Calculations on TiTaPd2 (space group P4/mmm) with r2SCAN yield a states at the Fermi level per eV per atom of its element (Ti 3d) of 1.05, a states at the Fermi level per eV per atom of its element (Ta 5d) of 1.00 and a states at the Fermi level per eV per atom of its element (Pd 4d) of 0.28.

Calculations on TeSe (space group I4/m) with r2SCAN+rVV10 yield a states at the Fermi level per eV per atom of its element (Te 5s) of 0.017, a states at the Fermi level per eV per atom of its element (Te 5p) of 0.47 and a states at the Fermi level per eV per atom of its element (Se 4p) of 0.27.

With r2SCAN+rVV10, we obtain for La5Ga2Te2 (space group Cmce) a states at the Fermi level per eV per atom of its element (La 5d) of 0.79, a states at the Fermi level per eV per atom of its element (La 4f) of 0.067, a states at the Fermi level per eV per atom of its element (Ga 4s) of 0.007, a states at the Fermi level per eV per atom of its element (Ga 4p) of 0.17, a states at the Fermi level per eV per atom of its element (Te 5s) of 0.007 and a states at the Fermi level per eV per atom of its element (Te 5p) of 0.058.

With r2SCAN, we obtain for ZrTi₂Fe₉ intermetallic (space group R3̄m) a states at the Fermi level per eV per atom of its element (Zr 4d) of 0.35, a states at the Fermi level per eV per atom of its element (Ti 3d) of 0.41 and a states at the Fermi level per eV per atom of its element (Fe 3d) of 0.26.

With r2SCAN, we obtain for MgZr4Zn (space group P4/mmm) a states at the Fermi level per eV per atom of its element (Zr 4d) of 1.11 and a states at the Fermi level per eV per atom of its element (Zn 3d) of 0.023.

Calculations on GdAl (space group Pbcm) with r2SCAN yield a states at the Fermi level per eV per atom of its element (Gd 5d) of 0.78, a states at the Fermi level per eV per atom of its element (Gd 4f) of 0.025 and a states at the Fermi level per eV per atom of its element (Al 3p) of 0.26.

Calculations on HfTaCo4 (space group F-43m) with r2SCAN yield a states at the Fermi level per eV per atom of its element (Hf 5d) of 0.81, a states at the Fermi level per eV per atom of its element (Ta 5d) of 1.63 and a states at the Fermi level per eV per atom of its element (Co 3d) of 0.51.

With r2SCAN, we obtain for Hf3Rh2IrGa3 (space group P-62m) a states at the Fermi level per eV per atom of its element (Hf 5d) of 0.46, a states at the Fermi level per eV per atom of its element (Rh 4d) of 0.28, a states at the Fermi level per eV per atom of its element (Ir 5d) of 0.39, a states at the Fermi level per eV per atom of its element (Ga 4s) of 0.013 and a states at the Fermi level per eV per atom of its element (Ga 4p) of 0.32.

Calculations on CaCu₂AgAl₂ intermetallic (space group Cmmm) with r2SCAN yield a states at the Fermi level per eV per atom of its element (Ca 3d) of 0.31, a states at the Fermi level per eV per atom of its element (Cu 3d) of 0.069, a states at the Fermi level per eV per atom of its element (Ag 4d) of 0.041 and a states at the Fermi level per eV per atom of its element (Al 3p) of 0.32.

With r2SCAN, we obtain for TiMo₂ intermetallic (space group I4/mmm) a states at the Fermi level per eV per atom of its element (Ti 3d) of 0.79 and a states at the Fermi level per eV per atom of its element (Mo 4d) of 0.46.

Calculations on Mg₇Pd₂In₂ intermetallic (space group Immm) with r2SCAN yield a states at the Fermi level per eV per atom of its element (Pd 4d) of 0.092, a states at the Fermi level per eV per atom of its element (In 5s) of 0.057 and a states at the Fermi level per eV per atom of its element (In 5p) of 0.48.

With r2SCAN, we obtain for the rubidium protactinium osmium oxide Rb₂PaOs₃O₁₂ (space group C2) a states at the Fermi level per eV per atom of its element (Pa 6d) of 0.063, a states at the Fermi level per eV per atom of its element (Pa 5f) of 0.22, a states at the Fermi level per eV per atom of its element (Os 5d) of 0.89 and a states at the Fermi level per eV per atom of its element (O 2p) of 0.19.

With r2SCAN, we obtain for D023 titanium trialuminide a states at the Fermi level per eV per atom of its element (Ti 3d) of 0.86 and a states at the Fermi level per eV per atom of its element (Al 3p) of 0.098.

Calculations on AsSb₂Se₃Y₆ (space group C2/m) with r2SCAN+rVV10 yield a states at the Fermi level per eV per atom of its element (Y 4d) of 0.55, a states at the Fermi level per eV per atom of its element (Sb 5s) of 0.004, a states at the Fermi level per eV per atom of its element (Sb 5p) of 0.10, a states at the Fermi level per eV per atom of its element (As 4s) of 0.003, a states at the Fermi level per eV per atom of its element (As 4p) of 0.055 and a states at the Fermi level per eV per atom of its element (Se 4p) of 0.067.

With r2SCAN, we obtain for the yttrium iron cobalt silicide Y₂Fe₃CoSi₄ (space group P4̄m2) a states at the Fermi level per eV per atom of its element (Y 4d) of 0.54, a states at the Fermi level per eV per atom of its element (Fe 3d) of 0.73, a states at the Fermi level per eV per atom of its element (Co 3d) of 0.48 and a states at the Fermi level per eV per atom of its element (Si 3p) of 0.18.

Calculations on SrCa₅Zn₆ intermetallic (space group Cmmm) with r2SCAN yield a states at the Fermi level per eV per atom of its element (Sr 4d) of 0.90, a states at the Fermi level per eV per atom of its element (Ca 3d) of 0.64 and a states at the Fermi level per eV per atom of its element (Zn 3d) of 0.005.

With r2SCAN, we obtain for Sc₄MgRh₂Ga intermetallic (space group R3̄m) a states at the Fermi level per eV per atom of its element (Sc 3d) of 0.60, a states at the Fermi level per eV per atom of its element (Rh 4d) of 0.30, a states at the Fermi level per eV per atom of its element (Ga 4s) of 0.041 and a states at the Fermi level per eV per atom of its element (Ga 4p) of 0.23.

Calculations on Sc₅NiPt₄ intermetallic (space group P4/mmm) with r2SCAN yield a states at the Fermi level per eV per atom of its element (Sc 3d) of 0.51, a states at the Fermi level per eV per atom of its element (Ni 3d) of 0.53 and a states at the Fermi level per eV per atom of its element (Pt 5d) of 0.23.

With r2SCAN, we obtain for CrCoNi₃ intermetallic (space group P2₁/m) a states at the Fermi level per eV per atom of its element (Cr 3d) of 0.79, a states at the Fermi level per eV per atom of its element (Co 3d) of 0.96 and a states at the Fermi level per eV per atom of its element (Ni 3d) of 0.86.

Calculations on the gadolinium rhodium aluminum germanide Gd₃RhAl₃Ge₂ (space group P6̄2m) with r2SCAN yield a states at the Fermi level per eV per atom of its element (Gd 5d) of 0.49, a states at the Fermi level per eV per atom of its element (Gd 4f) of 0.017, a states at the Fermi level per eV per atom of its element (Rh 4d) of 0.28, a states at the Fermi level per eV per atom of its element (Al 3p) of 0.15, a states at the Fermi level per eV per atom of its element (Ge 4s) of 0.012 and a states at the Fermi level per eV per atom of its element (Ge 4p) of 0.079.

Calculations on CoRhAs (space group Pnma) with r2SCAN yield a states at the Fermi level per eV per atom of its element (Co 3d) of 0.81, a states at the Fermi level per eV per atom of its element (Rh 4d) of 0.53, a states at the Fermi level per eV per atom of its element (As 4s) of 0.038 and a states at the Fermi level per eV per atom of its element (As 4p) of 0.12.

Calculations on LaAu2Ga2Sn (space group P-3m1) with r2SCAN yield a states at the Fermi level per eV per atom of its element (Sn 5p) of 0.27.

Calculations on the hafnium rhodium oxide Hf₈Rh₂O (space group C2/m) with r2SCAN yield a states at the Fermi level per eV per atom of its element (Hf 5d) of 0.84, a states at the Fermi level per eV per atom of its element (Rh 4d) of 0.38 and a states at the Fermi level per eV per atom of its element (O 2p) of 0.055.

With r2SCAN, we obtain for the yttrium tantalum boride YTa₂B₆ (space group P6/mmm) a states at the Fermi level per eV per atom of its element (Y 4d) of 0.21, a states at the Fermi level per eV per atom of its element (Ta 5d) of 0.57 and a states at the Fermi level per eV per atom of its element (B 2p) of 0.078.